We ran DFT-r2SCAN on CrCu63 (Fm-3m) and found that its shear modulus is 59 GPa and its Young's modulus of elasticity is 158 GPa.
We ran DFT-r2SCAN on Mn2FeAl3 (P4/mmm) and found that its site magnetic moment (max.) is 2.83 Bohr magnetons, its saturation magnetisation μ_0M_s is 0.44 T, its Fermi-level spin polarization magnitude is 8 % and its energy change from FM to the most stable non-FM ordering is -40 meV per magnetic atom.